DFT results

Within ωB97M-V/SMD//B3LYP-D4 with no outer waters, [Ru(C2H5O7P2)(OH)(H2O)2] in water (octahedral, triplet, ligand bound by 1 alcohol O and 2 phosphoryl O, protonated at phosphoryl O ×2; ligand, in any protonation state: 1-hydroxyethane-1,1-diphosphonate) is found to have an IAO partial charge of Ru of 1.62 e, an intrinsic atomic orbital charge on the 1-hydroxyethane-1,1-diphosphonate ligand of -1.66 e, a mean IAO fragment charge per aquo ligand of 0.21 e, an OH ligand charge (IAO) of -0.39 e, a highest IAO charge on any H atom of 0.451 e and a Ru atomic spin density of 1.54.